Calculated properties

Q: What does HSE06 on r2SCAN+rVV10 geometries give for an unsupported (100) nanosheet comprising 6 cationic layers of orthorhombic Pca21-HfO2 (polar axis: c, biaxial strain: -3%, adsorbates: none) (remark: not checked against measurements; the k-mesh can miss a band edge)?
A: The mean electron affinity χ of the two faces, referenced to the bulk conduction band minimum is 2.94 eV.

Q: What does one-shot HSE06 on r2SCAN+rVV10 orbitals and geometries give for an antipolar o-ZrO2 (100) film (Pbca, freestanding, 4 cation layers thick) (clean slab, indexed to a 10.1 × 5.3 × 5.1 Å bulk cell) (remark: not checked against measurements; the k-mesh can miss a band edge)?
A: The mean electron affinity χ of the two faces, referenced to the bulk conduction band minimum is 2.92 eV.

Q: What does one-shot HSE06 on r2SCAN+rVV10 orbitals and geometries give for an unsupported 8-cation-layer Hf0.5Zr0.5O2 (110) slab cleaved from the tetragonal P42/nmc phase (orientation given in the axes of a 3.6 × 3.6 × 5.2 Å cell, Hf planes alternating with Zr planes, both faces clean) (remark: not checked against measurements; it may have no barrier to the lower form; only metastable; the k-mesh can miss a band edge)?
A: The mean electron affinity χ of the two faces, referenced to the bulk conduction band minimum is 2.67 eV.